Simulation summary

TaWS4 [P-6m2] | rev-vdW-DF2 | elastic stiffness c33: 56.95 GPa | elastic stiffness c44: 12.14 GPa | Poisson's ratio (Voigt–Reuss–Hill average): 0.247
YPbPS [P4/mmm] | DFT (PBEsol) | elastic stiffness c33: 171.6 GPa | elastic stiffness c44: 24.45 GPa
SrZrPd2Sb2 [R3m] | DFT (PBEsol) | elastic stiffness c33: 83.59 GPa | elastic stiffness c44: 37.51 GPa | Poisson's ratio (Voigt–Reuss–Hill average): 0.284
WMo3Se4Te4 [P-6m2] | rev-vdW-DF2 | elastic stiffness c33: 49.50 GPa | elastic stiffness c44: 18.68 GPa | Poisson's ratio (Voigt–Reuss–Hill average): 0.204
Cd3Hg3S2Se4 [P3m1] | DFT (PBEsol) | elastic stiffness c33: 85.31 GPa | elastic stiffness c44: 12.44 GPa | Poisson's ratio (Voigt–Reuss–Hill average): 0.377
TiZrNTe2 [R3m] | PBE+D3(BJ) | elastic stiffness c33: 72.94 GPa | elastic stiffness c44: 13.40 GPa
Mo3CrN4 [P-6m2] | DFT (PBE) (remark: doubtful) | elastic stiffness c33: 763.7 GPa | elastic stiffness c44: 198.7 GPa | Poisson's ratio (Voigt–Reuss–Hill average): 0.251 | isotropic aggregate VP: 8.522 km/s | vt (polycrystal): 4.915 km/s | Debye temperature from elastic constants: 764.3 K
InAl2As2Sb [P3m1] | DFT (PBEsol) | elastic stiffness c33: 114.5 GPa | elastic stiffness c44: 25.18 GPa | Poisson's ratio (Voigt–Reuss–Hill average): 0.293 | empirically estimated Vickers hardness: 4.168 GPa
Ge5Si7 [P3m1] | GFN1-xTB (tight binding) | elastic stiffness c33: 155.5 GPa | elastic stiffness c44: 30.23 GPa | Poisson's ratio (Voigt–Reuss–Hill average): 0.284 | empirically estimated Vickers hardness: 5.927 GPa
NiCuAl2 [P4/mmm] | DFT (PBEsol) | elastic stiffness c33: 190.0 GPa | elastic stiffness c44: 117.6 GPa
HfTiSiGeO8 [I-4m2] | DFT (PBE) | elastic stiffness c33: 388.7 GPa | elastic stiffness c44: 95.20 GPa | highest Γ-point phonon frequency of the simulation cell: 992.9 cm-1 | energy of mixing ΔE_mix (reference states: HfTiSi2O8 and HfTiGe2O8, both in space group I-4m2): -4.193 meV atom⁻¹ | Poisson's ratio (Voigt–Reuss–Hill average): 0.308 | isotropic aggregate VP: 7.582 km/s
MgCdZnO3 [P3m1] | DFT (PBE) | elastic stiffness c33: 206.3 GPa | elastic stiffness c44: 26.28 GPa